DFT results

| formula | space group | system | functional | E<sub>surf</sub> [J m⁻²] | experimental value |
|---|---|---|---|---|---|
| baddeleyite-type TiO<sub>2</sub> (001) | P2<sub>1</sub>/c | O termination above O and Ti | DFT-r2SCAN | 1.07 | TiO2 (rutile, P42/mnm): mean surface energy 2.2 J/m² (anhydrous surface) |
| Ba<sub>2</sub>As<sub>2</sub>S<sub>5</sub> (210) | Pca2<sub>1</sub> | half a layer of As<sub>2</sub>S<sub>10</sub> termination above AsS | r²SCAN+rVV10 | 0.54 | - |
| LaCrOS<sub>2</sub> (100) | Pnma | S termination above Cr | DFT-r2SCAN | 0.87 | - |
| EuCu<sub>4</sub>Al<sub>8</sub> (110) | I4/mmm | half a layer of EuCu<sub>2</sub> termination above 2 Al | DFT-r2SCAN | 1.41 | - |
| BaSn<sub>2</sub>S<sub>4</sub> (101) | Pnma | half a layer of Sn termination above 2 S | r²SCAN+rVV10 | 0.33 | - |
| CuInSnSe<sub>4</sub> (100) | I-4 | Se termination above half a layer of Se and CuInSn | r²SCAN+rVV10 | 0.55 | - |
| K<sub>2</sub>PdBr<sub>4</sub> (111) | P4/mmm | Br termination above K<sub>2</sub>PdBr<sub>2</sub> | r²SCAN+rVV10 | 0.21 | - |
| LaPS (100) | Pnma | P termination above LaS | DFT-r2SCAN | 0.69 | - |